Simulation summary

Au$_{3}$Ag$_{2}$Zn$_{2}$ (space group C2/m), (001) slab, 6.3 Å film | r²SCAN (remark: doubtful) | electronic DOS in a window of about ±0.2 eV centered on the Fermi energy 0.367 states/eV per atom
alpha-Mg$_{2}$C$_{3}$, (001) slab, 5.6 Å film | HISS (remark: doubtful: it includes the strain energy of another functional's geometry) | surface energy σ 1.1 J m⁻²
Zr$_{5}$Si$_{3}$N (space group P6$_{3}$/mcm), Sb$_\text{Si}$ defect, 1 in 12 | r²SCAN+SOC | electronic DOS in a window of about ±0.4 eV centered on the Fermi energy 0.399 states/eV per atom
Ge$_{2}$PtSe$_{2}$Te$_{2}$ (space group C2/m), 2D form, 3 layers | r²SCAN+rVV10 | valence band maximum below the vacuum level 5.4 eV
Ba$_{4}$InGa$_{3}$Bi$_{4}$ (space group P3m1) | PET-MAD-S 1.6 (machine-learned potential) | cell volume per atom 35 Å^3/atom
SrGe$_{2}$ (space group R-3m), (11-20) slab, 4.1 Å film | optPBE-vdW | workfunction 3.4 eV
Hf$_{4}$Nb$_{3}$C$_{7}$ (space group C2/m) | rev-vdW-DF2 | cell volume per atom 12 Å^3/atom
Mg$_{2}$Cd$_{2}$HgS$_{5}$ (space group Cm) | PBEsol | effective mass of electrons 0.17 m_0
WSi (space group P4/nmm), (100) slab, 11.0 Å film | r²SCAN | surface energy σ 3.2 J m⁻²
Zr$_{3}$PtPd$_{2}$Al$_{3}$ (space group P31m), Ni$_\text{Pd}$ defect, 1 in 6 | r²SCAN+rVV10 | energy of substitution 0.4 eV
La$_{2}$PdCu$_{3}$Ge$_{4}$ (space group P-4m2), neutral Ge$_\text{Cu}$ defect (5-fold site), 30-atom cell | BEEF-vdW | electronic DOS in a window of about ±0.4 eV centered on the Fermi energy 0.405 states/eV per atom
BaAgBiTe3 (space group P21/m), Se substituting for Te (6-fold site), 4.17% Se | DD-RSH-CAM | calculated largest energy gap near the Fermi level 1.494 eV | calculated HOMO-LUMO energy gap ΔE$_{HL}$ 1.494 eV
Mg$_{2}$Zn$_{3}$S$_{4}$Te (space group R3m) | PBEsol | ΔH$_{f}$ -0.9 eV/atom
Mo$_{4}$Cr$_{3}$ (space group I4/mmm), (100) slab, 4.5 Å film | HSE06 (remark: doubtful: it includes the strain energy of another functional's geometry) | surface energy σ 3.5 J m⁻²
BaMgZn2Ga2 (space group P-3m1), neutral Ba vacancy, 24-atom cell, from the pure elements | mBEEF (remark: doubtful: it includes the strain energy of another functional's geometry) | defect formation enthalpy ΔH$_{f}$ 2.7 eV
V$_{6}$Cr$_{2}$Mo$_{3}$In (space group Immm) | SevenNet-l3i5 (machine-learned potential) | ΔH$_{f}$ -0.1 eV/atom
MnIr$_{4}$ (space group I4/m), (110) slab, 4.2 Å film | r²SCAN (remark: not the ground state) | electronic DOS in a window of about ±0.2 eV centered on the Fermi energy 1.164 states/eV per atom | spin polarization ratio near the Fermi energy 26.31 % | largest local magnetic moment (spin contribution) 3.638 Bohr magnetons
Ag$_{2}$SiSTe$_{2}$ (space group Cmc2$_{1}$) | MS-B86bl | calculated E$_{g}$ 0.6 eV
MnFeS2 (space group P-4m2) | r²SCAN+D3(BJ) | electronic DOS in a window of about ±0.2 eV centered on the Fermi energy 0.891 states/eV per atom | average Fermi velocity 2.885 10⁵ m/s | spin polarization ratio near the Fermi energy -8.73 % | largest local magnetic moment (spin contribution) 3.609 Bohr magnetons
ScV$_{2}$AlO$_{6}$ (space group R3), Ge$_\text{Al}$ defect, 1 in 4 | r²SCAN+rVV10 (remark: doubtful: the average over energy may be far from the value at the Fermi level itself, and can even change the other way) | electronic DOS in a window of about ±0.4 eV centered on the Fermi energy 0.245 states/eV per atom
CaNb3O8 (space group Cm), neutral Nb interstitial, 36-atom cell | r²SCAN | electronic DOS in a window of about ±0.4 eV centered on the Fermi energy 0.356 states/eV per atom
Li$_{2}$Cd$_{2}$Ti (space group P4/m) | WC | net spin moment 0.3 μB per atom
Fe$_{3}$NiB$_{2}$ (space group Fmm2) | LDA | calculated E$_{g}$ 0.0 eV
ScInN2 (space group Pmma), (100) surface, 11.3 Å film | vdW-DF-cx (remark: doubtful: it includes the strain energy of another functional's geometry) | surface energy σ 2.3 J m⁻²
Sn$_{6}$SiO$_{8}$ (space group I-4m2) | PBE0 | calculated largest energy gap near the Fermi level 2.888 eV | calculated HOMO-LUMO energy gap ΔE$_{HL}$ 2.888 eV
In$_{6}$Te$_{4}$SeS$_{3}$ (space group P1) | PBEsol | calculated E$_{g}$ 0.0 eV
Y$_{3}$PdCu$_{2}$ (space group P4/mmm) | PBEsol | lowest Γ-point phonon frequency excluding acoustic modes (imaginary reported as negative) 68.75 cm-1
Fe$_{2}$Pd$_{5}$ (space group P-1), Al$_\text{Fe}$ defect, 1 in 8 | HISS | electronic DOS in a window of about ±0.4 eV centered on the Fermi energy 0.230 states/eV per atom | spin polarization ratio near the Fermi energy -18.59 % | total magnetization of the cell 27.86 Bohr magnetons | largest local magnetic moment (spin contribution) 3.646 Bohr magnetons
Pt$_{7}$Cu$_{5}$ (space group C2/m), (010) slab, 4.0 Å film | r²SCAN | electronic DOS in a window of about ±0.2 eV centered on the Fermi energy 1.062 states/eV per atom
HfZr$_{5}$Ru$_{4}$ (space group P4/mmm), (110) slab, 4.6 Å film | r²SCAN+SOC | workfunction 3.9 eV
Rh$_{2}$CoSe$_{6}$ (space group C2/m), (110) slab, 3.6 Å film | HSE06 | net spin moment 0.2 μB per atom
BaSrPdAg (space group F-43m) | r²SCAN | electronic DOS in a window of about ±0.2 eV centered on the Fermi energy 0.560 states/eV per atom | average Fermi velocity 5.431 10⁵ m/s